DFT results

r2SCAN run on RhIr4 (I4/m, #87) finished: net magnetic moment μ = 0.0 Bohr magnetons per atom
r2SCAN run on RbKSnO3 (C2/c) finished: enthalpy of formation = -1.8 eV atom⁻¹
r2SCAN run on trilead tetraoxide (Pb3O4) (P42/mbc, #135), face: (0 0 1) finished: ⟨γ⟩_Wulff = 0.37 J/m^2, surface area fraction of the dominant form on the equilibrium crystal shape = 54 %, Wulff shape flatness = 1, particle elongation (Gibbs–Wulff construction) = 2.49, sphericity Ψ of the equilibrium particle shape = 0.84, energy of formation for a particle 5 nanometres in size = -1.103 eV atom⁻¹
HSEsol run on Ba8Bi8HCl39 (P2) finished: volume = 36 Å³ per atom